Calculated properties

## Ba2HgSb2 [No. 72]
DFT (r2SCAN) results
magnetic moment: 0.00 μB/atom

## NiAl3O4(OH)4 [P-1]
r2SCAN+U results
remark: the magnetic order is undecided
magnetic moment: 0.06 μB/atom

## ThVB4 [Cmmm]
DFT (r2SCAN) results
magnetic moment: 0.00 μB/atom

## Te2Se2O3 [P21]
r2SCAN+rVV10 results
magnetic moment: 0.00 μB/atom

## Li8LuScTi4Te13 [No. 156]
DFT (r2SCAN) results
remark: the magnetic order is undecided
magnetic moment: 0.08 μB/atom

## NiPd2F6 [No. 193]
r2SCAN+U results
remark: the magnetic order is undecided
magnetic moment: 0.00 μB/atom

## CaMgRh2O5 [No. 194]
DFT (r2SCAN) results
magnetic moment: 0.00 μB/atom

## RbKAgO(NO3) [No. 3]
DFT (r2SCAN) results
magnetic moment: 0.00 μB/atom

## Ga2TeF4 [Pmma]
r2SCAN+rVV10 results
magnetic moment: 0.00 μB/atom

## V2OCl4 [No. 3]
r2SCAN+U+rVV10 results
magnetic moment: 0.00 μB/atom

## LaTaCuSi [No. 65]
DFT (r2SCAN) results
magnetic moment: 0.00 μB/atom

## ScAlZrSe5 [No. 156]
r2SCAN+rVV10 results
magnetic moment: 0.00 μB/atom

## FeF3 [I4/mcm]
r2SCAN+U results
magnetic moment: 0.00 μB/atom

## Fe2Pd3Zn [Cmmm]
DFT (r2SCAN) results
magnetic moment: 0.00 μB/atom

## SrNi4Si [No. 11]
DFT (r2SCAN) results
remark: the magnetic order is undecided
magnetic moment: 0.00 μB/atom

## V3Si2O8 [C2]
r2SCAN+U results
magnetic moment: 0.00 μB/atom